Simulation summary

[DFT-r2SCAN] Zn6Sr5As8 (space group C2/m): modulus of elasticity in shear = 38 GPa, modulus of elasticity = 92 GPa
[DFT-r2SCAN] Pd5Pt5Al2 (space group C2/m): modulus of elasticity in shear = 65 GPa, modulus of elasticity = 176 GPa